Simulation summary

We ran r²SCAN molecular dynamics on the recoil ejection of Ge from the surface of bare Ge(100)-p(2×2) surface with asymmetric dimers (kick 50° from the outward normal at a random open azimuth to the Ge atom, which has 3 Ge-Ge bonds to the surface and is outermost, 1.28 nm² cell at 0 K, one trajectory after a recoil of 11.08 eV) and found that its magnetic moment within the Ge's atomic spheres (at 14.84 fs) is 0.00 μB, its magnetic moment within the Ge's atomic spheres (at 31.52 fs) is 0.33 μB, its magnetic moment within the Ge's atomic spheres (at 52.01 fs) is 0.60 μB, its magnetic moment within the Ge's atomic spheres (at 73.75 fs) is 0.68 μB, its magnetic moment within the Ge's atomic spheres (at 100.67 fs) is 0.70 μB and its magnetic moment within the Ge's atomic spheres (at 127.54 fs) is 0.68 μB.